DFT results

crystal & space group & system & functional & remark & result \\
\hline
zinc-blende indium(III) phosphide & - & $\mathrm{Ga_{P}}$, charge 0, spin 1, about C3v symmetry, nucleus: Ga with 4 In at 2.54 to 2.69 Å, part of the defect and with the most spin & HSE06 & the ground state is unsure; the isotropic part lacks core polarization & ⁶⁹Ga isotropic hyperfine coupling -90.2 MHz; axial hyperfine coupling constant b of ⁶⁹Ga (with A∥ = a + 2b) -44.5 MHz \\
surface site with coordination number 5 on α-AlF$_{3}$(01$\bar{1}$2) & - & ligand transfer F* + AlH(CH3)2 → H* + AlF(CH3)2, which hands H to a top Al atom (originally bonded to 5 F), lateral cell area of 1.92 nm² & RPBE//r2SCAN+rVV10 & not checked against measurements & adsorption energy before reaction (negative if bound) -1.50 eV; overall reaction energy, separated reactants to separated products 0.07 eV; reaction energy from the separated reactants to the adsorbed products, before desorption -1.36 eV; desorption energy (E$_{des}$) of the gas-phase product 1.43 eV \\
a-In-Ga-O (cation ratio In:Ga = 2:1) & - & O atom (of a hydroxyl; neighbours In at 2.12 Å (which has 6 O), In at 2.17 Å (6 O), In at 2.34 Å (6 O); H at 0.998 Å; 1.0 Å from the defect) at interstitial H (charge +1; as a hydroxyl; nearest metals In at 2.4 Å, In at 2.4 Å, In at 2.7 Å, Ga at 2.7 Å and Ga at 2.9 Å) & LAK ΔSCF on r2SCAN geometries & a learned potential made the glass; without the cell's charged background, about 0.2 eV higher per unit of positive charge & O 1s core-level shift (CLS) from the mean O binding energy in the pristine film 1.54 eV \\
clean β-Si$_{3}$N$_{4}$(0001) surface & - & surface N atom (bonded to 2 Si, and to Si of the adsorbate; 0.3 Å below the adsorbate-free surface's top heavy atom) beside reacted trisilylamine (split into H6NSi3 (on N and Si) and 3 × H (on Si)), surface coverage 0.67 nm⁻² & r2SCAN on r2SCAN+rVV10 geometries & the surface is metastable, as it has a lower form; other products may be lower & Bader effective charge of nitrogen in the ground state -2.29 e; net Bader charge of the core-ionized nitrogen atom, core-hole charge included -1.72 e \\
NiCl$_{2}$* dissociation to NiCl* and Cl* on the Al/Ni-terminated NiAl(110) surface at a preadsorbed Al coverage of 12.8 nm⁻² & - & simulation cell of 0.94 nm² in the surface plane & rev-vdW-DF2 & this method puts whole depositions too far uphill; it may split as it lands; the surface itself rearranges & ΔE$_{rxn}$ (species adsorbed separately) 0.10 eV \\
copper & Fm$\bar{3}$m & ordered alloy formed by replacing 1 out of every 16 Cu atoms with Ge, neutral Cu$_{15}$Ge cell, space group Im-3m & r2SCAN & good to about 1 Å³ & solute-induced change in volume ΔV per atom of germanium, referenced to the pure matrix 3.5 Å3 \\
a-In-Zn-O (cation ratio In:Zn = 1:2) & - & Zn atom (bonded to 4 O at 1.94 to 2.04 Å), pristine, quenched model 6 & LAK on r2SCAN geometries & such values missed their lab check; a learned potential made the glass; the sign means little, as η is near 1 & electric quadrupole interaction constant C_Q(⁶⁷Zn) 19.4 MHz \\
diamond cubic elemental silicon & - & $\mathrm{Pt_{Si}}$-$\mathrm{Na_{i}}$ complex, charge state 0, total spin 1/2, approximate point group C1 & PBEsol on HSE06 geometries & the ground state is unsure & total spin population on the Na atoms 0.01 electrons; total spin population on the Pt atoms 0.15 electrons; total spin population on the Si atoms 0.84 electrons \\
layered hexagonal AlN alloyed with Mg and Ti (8.33% and 8.33% of the cation sublattice, respectively), flat layers imposed & - & wz (0001) in-plane lattice, ε$_{∥}$ = -1%, 1 SQS, Al$_{40}$Mg$_{4}$Ti$_{4}$N$_{48}$ & PBEsol & not checked against measurements & cell parameter a 3.124 angstrom; c 4.451 angstrom \\
reaction Ir(CH2CHCHCH2)(Cp)* → Ir(CH2CHCHCH2)* + (Cp)* on Ir(211) precovered with 7.7 NH per nm² & - & simulation cell of 1.82 nm² in the surface plane & RPBE//rev-vdW-DF2 & any barrier to entering the layer is left out & transition-state energy referenced to the vapor-phase reactant 2.80 eV \\
luzonite Ga$_{0.75}$Al$_{0.25}$As & P$\bar{4}$3m & $\mathrm{Rh_{Al}}$, chemically ordered alloy & r2SCAN & the spin is unsure & number of singly occupied orbitals in the +2 charge state 0.0; number of singly occupied orbitals in the -2 charge state 2; on-site magnetic moment of Rh in the -2 charge state, integrated over the PAW sphere 1.00 μ_B \\
t-HfO$_{2}$ (space group P42/nmc) with 1.56% of the anion sites occupied by Se & - & Hf$_{32}$O$_{63}$Se supercell, zero stress & r2SCAN & not checked against measurements; the tetragonal cell is distorted, and is tetragonal only on average; the cell is held, and may deform if free & tr(ε$_{∞}$)/3 4.69 \\